DFT results

DFT (PBEsol) gives a Cd substitutional on In in a sheet of indium gallium selenide (InGaSe2) (x_Cd = 25%) (remark: doubtful) a work function φ of 5.92 eV.
DFT (PBEsol) predicts that scandium gallium aluminum nitride (Sc2GaAl3N6) (space group C2/m) has a formation energy from the elements of -1.33 eV/atom.
DFT (PBE) predicts that a N substitutional on O in normal spinel dizinc stannate (space group Fd-3m) (x_N = 12.5%) has a calculated widest band gap in the vicinity of the Fermi level of 0.342 eV and a calculated highest occupied to lowest unoccupied eigenvalue gap of 0.000 eV.
DFT (PBEsol) predicts that a (010) slab of NbMo2 intermetallic (space group Fmmm) (9.0 Å thick film) has a work function φ of 4.55 eV.
r2SCAN meta-GGA gives the (110) surface of InGaN2 (space group I-42d) (6.8 Å film) (remark: doubtful: it includes the strain energy of another functional's geometry) a surface energy σ of 1.67 J/m^2.
r2SCAN meta-GGA predicts that a neutral H interstitial in TiSi (space group Cmmm) (32-atom cell, Ti-rich) has an E_form of 0.69 eV.
PBE+D3(BJ) predicts that Ga4SeS3 (space group P3m1) has a calculated widest band gap in the vicinity of the Fermi level of 1.335 eV and a calculated highest occupied to lowest unoccupied eigenvalue gap of 1.335 eV.
PET-OMat-S (machine-learned potential) predicts that Ta8Si7C (space group Fm-3m) has a mixing energy relative to TaC and TaSi in the Fm-3m structure of 28.15 meV atom⁻¹, a Poisson's ratio νH in the Hill approximation of 0.366, a polycrystalline longitudinal sound velocity of 4.723 km s⁻¹, a transverse wave speed cT in a polycrystalline solid of 2.171 km s⁻¹ and a ΘD (elastic) of 286.1 K.